Calculated properties

According to optB88-vdW//rev-vdW-DF2, the reaction Pt(CH2CHCH2)2* + O* → Pt(CH2CHCH2)(CH2CHCH)* + OH* on Pt(111) (remark: the same calculation in rev-vdW-DF2 missed its lab check) has a transition-state energy relative to the separately adsorbed reactants of 1.33 eV.
According to hybrid DFT (HSE06), Na incorporated on the Al sublattice (Na_Al) in wurtzite aluminum nitride (charge -1, spin 1/2, about Cs symmetry, nucleus: Al with 4 N at 1.87 to 1.88 Å, 1.88 Å from the atom with the most spin, mean of 2 alike) has a quadrupole coupling constant C_Q(²⁷Al) of 4.14 MHz, a quadrupole asymmetry parameter of 0.73, a spin density integrated over the atom's Voronoi cell of -0.003 electrons, a s-projected spin magnetization within the atom's PAW sphere of -0.003 electrons, an integrated p spin density inside the atomic PAW sphere of -0.006 electrons and an integrated d spin density inside the atomic PAW sphere of 0.004 electrons.
According to HSE06 ΔSCF on r2SCAN+rVV10 geometries, an O atom (in C2H7O3Sn; bonded to C and Sn, and to Zn of the surface; accepting an H bond from O) of the adsorbed product of the step O-Sn(OMe)3* + H2O → O-Sn(OH)(OMe)2* + MeOH (earlier: Sn(OMe)4 monomer binds at O-H and loses OMe as MeOH) on OH-terminated amorphous InGaZnO₄ (6.9 OH nm⁻²) (at a coverage of 0.86/nm²) (remark: not checked against measurements; one small patch, and a learned potential made the glass; the surface is metastable, as it has a lower form; the product may have lower forms) has a core-level O 1s binding-energy shift (relative to O bonded to C and Sn in gaseous Sn(OMe)4) of -0.82 eV.
At the ωB97M-V/SMD//B3LYP-D4 level, the Ge-Si oxidation reaction of GeH(SiH₃)₂-SiH₃ (a molecular model of SiGe) with aqueous peroxyacetic acid (extra explicit H2O: 3, etchant: 1 mol/L, mechanism: one-step oxidation) (remark: this method missed its lab check) shows a transition-state Gibbs free energy relative to separated reactants, Ge-O and Si-O formation, Ge-Si and O-O cleavage and 4 H transfers at 25 °C of 107.1 kJ/mol.
According to optB88-vdW//rev-vdW-DF2, the reaction AlH3(N(CH3)3)* → AlH3* + N(CH3)3* on Al-terminated θ-CuAl2(001) precovered with 3.3 (Cp) per nm² (cell cross-section 1.83 nm^2) (remark: the same calculation in rev-vdW-DF2 missed its lab check on clean surfaces' barriers; the barrier may be far too high, as the path may not begin at the reactant's lowest pose; the saddle has no imaginary mode on a rigid slab; the surface itself rearranges; the layer rearranges into a higher form than its reference, and a lower one may exist; the search may have missed a lower arrangement of the layer; any barrier to entering the layer is left out) has an apparent activation barrier, referenced to the gas-phase reactant of -0.16 eV.
According to hybrid DFT (HSE06), the Ca–Zn complex (Ca_Al–Zn_Al) in alpha-alumina (R3̄c) (charge -1, spin 1/2, about C1 symmetry, nucleus: O with 3 Al at 1.85 to 1.97 Å, with the most spin) has an isotropic part of the ¹⁷O hyperfine tensor of -65.0 MHz, an anisotropic part b of the ¹⁷O hyperfine interaction (A∥ = a_iso + 2b) of -80.9 MHz, a ¹⁷O quadrupole coupling constant of -7.65 MHz, a quadrupole asymmetry parameter of 0.34, a spin density integrated over the atom's Voronoi cell of 0.491 electrons and a s-projected spin magnetization within the atom's PAW sphere of 0.012 electrons.
At the LC-ωPBE-D3(BJ)/SMD//B3LYP-D4 level, Si-Ge bond breaking by OH⁻(aq) in SiGe modeled as a Si(OH)₃-Ge(SiH₃)₃ cluster (3 extra explicit H2O, [etchant] = 1 M, associative pathway) (remark: this method missed its lab check; in ωB97M-V/SMD it lies below a neighboring minimum, so is no barrier from that side) shows a Gibbs free energy of TS2 (Si–Ge bond cleavage) relative to the separated reactants at 25 °C of 14.5 kJ/mol.
According to DFT (r2SCAN), a Ga atom (neighbours O at 1.79, 1.82 and 1.89 Å; nearest metal Zn at 3.14 Å; 2.32 Å from the defect) with the most spin in its sphere at an O vacancy holding one H (charge 0; as H on metal; the missing O was bonded to 1 Ga and 2 Zn; nearest metals Zn at 1.6 Å, Zn at 2.0 Å, Ga at 2.3 Å, In at 3.1 Å and Ga at 3.4 Å) in amorphous In-Ga-Zn oxide (In:Ga:Zn = 5:1:3) (remark: a learned potential made the glass; it may ionize in a larger cell; this form is never the stable one in HSE06) has a s-projected atomic spin population (PAW sphere) of 0.065 electrons, a p component of the local spin magnetization in the PAW sphere of 0.074 electrons and a d contribution to the atomic spin moment inside the PAW sphere of 0.012 electrons.
At the DFT (r2SCAN) level, the F–Ga complex (F_O–Ga_In) in cubic indium oxide (lowest-energy structure taken separately for each charge) (remark: not checked against measurements) shows a lowest of the three principal elastic dipole components, charge +1, Fermi level pinned to the VBM (positive = lattice dilation) of -7.5 eV, an intermediate principal value of the elastic dipole tensor (positive = expansive) for charge state +1, Fermi level at the VBM of -6.3 eV and a maximum eigenvalue of the elastic dipole tensor P_ij for q = +1 and E_F = E_VBM (positive = expansive) of -5.9 eV.
At the RPBE level, a 5-atom Pt cluster on θ-TaN(0001), with a full layer of NH in the places of the next N (lowest form found, unreacted with the surface) (remark: the same calculation in r2SCAN+rVV10 missed its lab check; another search's cluster is lower in this method; a larger cell may hold a lower, longer shape; rests on an intact structure that is metastable against reacting with the surface; an idealized termination) shows a −E_form per atom of the adsorbed cluster, relative to isolated adatoms (positive = stable) of 1.79 eV, an energy cost of splitting off one atom as an isolated adatom of 3.04 eV, a formation energy per atom relative to the bulk metal of 1.88 eV, an E_b = (E_slab + n E_atom − E_cluster/slab)/n of 2.95 eV and a ΔE of fission into supported clusters of size 3 and 2 of 2.32 eV.
At the r2SCAN+rVV10 level, an isolated Ag adatom on the bare Si–O–Si-reconstructed α-quartz SiO₂(0001) slab (remark: this method missed its lab check on metal adatoms) shows a ΔE_ads from the free atom (negative = exothermic) of -0.226 eV.
According to DFT (r2SCAN), the B–In complex (B_Ga–In_Ga) in α-gallium nitride (charge 0, C1 symmetry, atom: the defect's B, with 4 N as neighbours) (remark: the defect has a further local mode, which wasn't calculated) has a highest local vibrational mode (LVM) frequency with only this atom allowed to move of 670 cm^-1, a single-atom vibrational frequency along the axis of intermediate stiffness with all other atoms frozen of 621 cm^-1 and a ν̃_E (softest axis, all other atoms fixed) of 594 cm^-1.
According to G0W0@ωB97X-D3(BJ)//ωB97X-D3(BJ), gaseous BCl2(OPh) (name: dichloro(phenoxy)borane) has an electron binding energy of occupied level 13, numbered downward from the highest with degenerate levels taken together of 16.0 eV, an electron binding energy of occupied level 14, numbered downward from the highest with degenerate levels taken together of 16.2 eV, an electron binding energy of occupied level 15, numbered downward from the highest with degenerate levels taken together of 16.5 eV, an electron binding energy of occupied level 16, numbered downward from the highest with degenerate levels taken together of 17.2 eV and an electron binding energy of occupied level 17, numbered downward from the highest with degenerate levels taken together of 18.7 eV.
At the HSE06 on r2SCAN geometries level, an O atom (bonded to 4 Zn; to 3 Zn without the defect; 3.85 Å from the defect) at interstitial H (charge -1; as a hydroxyl; nearest metals Ga at 2.3 Å, Ga at 2.5 Å, Ga at 2.5 Å, Zn at 3.0 Å and Zn at 3.5 Å) in non-crystalline Ga-Zn oxide of metal composition Ga:Zn = 1:2 (remark: such values missed their lab check; a learned potential made the glass; metals trap two of the electrons, and in HSE06 such forms are almost never as stable as charge +1) shows an oxygen-17 quadrupolar coupling C_Q of 1.96 MHz.
According to DFT (r2SCAN), an O atom (bonded to 3 In and 1 Ga; 2.82 Å from the defect) at an O vacancy holding two H (charge +2; as one H on metal and a hydroxyl; the missing O was bonded to 1 In and 2 Ga; nearest metals Ga at 1.8 Å, Ga at 2.0 Å, In at 2.6 Å, In at 3.3 Å and In at 3.3 Å) in non-crystalline In-Ga oxide of metal composition In:Ga = 2:1 (remark: not checked against measurements; a learned potential made the glass; includes a lasting rearrangement of the glass; without the cell's charged background, about 0.2 eV higher per unit of positive charge; with the core hole its sign may differ) has an initial-state chemical shift of the O 1s binding energy from its mean in the defect-free film of 0.05 eV and an initial-state oxygen 1s core-electron binding energy minus that of the same atom without the defect of 0.03 eV.
At the G0W0@ωB97X-D3(BJ)//ωB97X-D3(BJ) level, gaseous AlH(CF3) (name: hydrido(trifluoromethyl)aluminium) (remark: not checked against measurements) shows an electron binding energy of occupied level 7, numbered downward from the highest with degenerate levels taken together of 15.4 eV, an electron binding energy of occupied level 8, numbered downward from the highest with degenerate levels taken together of 16.5 eV, an electron binding energy of occupied level 9, numbered downward from the highest with degenerate levels taken together of 19.1 eV, an electron binding energy of occupied level 10, numbered downward from the highest with degenerate levels taken together of 19.6 eV, an electron binding energy of occupied level 11, numbered downward from the highest with degenerate levels taken together of 23.0 eV and an electron binding energy of occupied level 12, numbered downward from the highest with degenerate levels taken together of 37.6 eV.
At the binary-encounter-Bethe (BEB) theory on G0W0 levels//ωB97X-D3(BJ) level, gaseous SnBr3I (name: tribromoiodotin) (remark: not checked against measurements) shows an electron-impact ionization rate constant (Maxwellian EEDF, T_e = 2 eV) of 7.1e-16 m³/s, an electron-impact ionization rate constant (Maxwellian EEDF, T_e = 3 eV) of 6e-15 m³/s, an electron-impact ionization rate constant (Maxwellian EEDF, T_e = 5 eV) of 3.8e-14 m³/s and an electron-impact ionization rate constant (Maxwellian EEDF, T_e = 10 eV) of 1.8e-13 m³/s.
At the DFT (r2SCAN) level, the aluminum–nitrogen pair, where aluminum replaces silicon and nitrogen is displaced from the center of a vacant nickel site, in NiSi (nickel monosilicide) (Pnma) (structure type: MnP, supercell: 96 sites, pair distance: 4.27 Å, site-to-site distance: 4.09 Å, shared host neighbors: none, N coordination: 3 Si + 1 Ni) (remark: not checked against measurements; may include binding to the vacancy beside N; the interaction reaches far, so further shells and periodic images may matter) shows a binding energy (positive for attraction) of 0.085 eV.
At the r2SCAN-D4//ωB97X-D3(BJ) level, gas-phase ligand exchange between GaH₂(C₂H₅) and SiH₄ to form GaH₃ and SiH₃CH₂CH₃ (remark: not checked against measurements) shows a ΔH_r(T = 298 K) of -10.6 kJ/mol.
According to r2SCAN on HSE06 geometries, the B–F complex (B_Si–Fᵢ) in zinc-blende Si₀.₅Ge₀.₅ (an ordered alloy, charge -1, spin 1/2, about C3v symmetry, nucleus: F with 1 B at 1.43 Å, part of the defect, 2.2 Å from the atom with the most spin) (remark: this charge is never the stable one; probably depends on the cell's size) has a spin density integrated over the atom's Voronoi cell of 0.034 electrons.
At the PBEsol on rescaled r2SCAN geometries level, an excess carbon atom in a-Ti₄₂C₁₇N₄₁ (in one cell, at the most stable site, with nearby atoms C 1.32, Ti 2.12, Ti 2.13, Ti 2.14, Ti 2.29 Å away, without zero-point energy) (remark: not checked against measurements; a most stable site has a host atom moved to another place, and a lower one may have been missed; a learned potential made the glass) shows a solution energy at the most stable site per atom, relative to diamond of 0.90 eV.
At the ωB97M-V//r2SCAN+rVV10 level, the reaction Sn* + 4 F* + 4 H2(g) → Sn vacancy + SnH4(g) + 4 HF(g) at a top Sn atom (originally bonded to 6 F) on SnF₄(001) (1.65 nm^2 surface supercell) (remark: r2SCAN+rVV10 missed its lab check on which materials etch) shows an overall reaction energy per atom removed of 5.39 eV.
According to PBEsol on r2SCAN geometries, vacancy-mediated migration of Ca in V₂N (divanadium nitride) (P3̄1m) (substituting for V, as a complex with a vacant V site) (remark: not checked against measurements) has a solute–vacancy binding energy (positive = attractive) of 1.36 eV.
According to ωB97M-V/SMD//B3LYP-D4, F⁻-induced W–O bond scission in the WO₃ model cluster WO₂(OH)-OWO₂OH in water (no explicit water beyond the model, etchant concentration 1 mol·L⁻¹, initial binding of the new group at the metal) (remark: this method missed its lab check; includes the metal's uptake of water; the metal may hold too few waters; with so few waters the separated reactants lie too high, so the etchant seems too reactive; forms with a further bridge, which can be much lower, were left out) has a reactant complex (RC) electronic energy relative to infinitely separated reactants of -116.2 kJ/mol, a TS1 electronic energy relative to infinitely separated reactants (W-F bond forming, H transferring) of -105.9 kJ/mol, an INT electronic energy vs. separated reactants (non-water ligand added to metal, target bond unbroken) of -152.8 kJ/mol, an electronic energy of TS2 (W-O bond cleavage and H transfer) relative to the separated reactants of -105.5 kJ/mol and a relative electronic energy of the product complex (separated reactants set to zero) of -122.8 kJ/mol.